Compound & Symmetry & System & Method & Remark & Result \\
\hline
GeSi$_{5}$ & P$\bar{3}$m1 & under uniaxial strain of +2% in the [0001] direction, other dimensions fixed & CHGNet 0.3.0 (machine-learned potential) & without LO-TO splitting & highest phonon wavenumber at q = 0 (without LO–TO splitting) 393 1/cm \\
NbNi$_{2}$ & Fd$\bar{3}$m & biaxially strained by +0.8% in the (001) plane & DFT-PBEsol & - & D(E) averaged from about 0.2 eV below to about 0.2 eV above E$_{F}$ 1.683 states/eV per atom; E$_{strained}$ − E$_{unstrained}$ 1.350 meV atom⁻¹; average in-plane stress (tensile positive) 2.455 GPa \\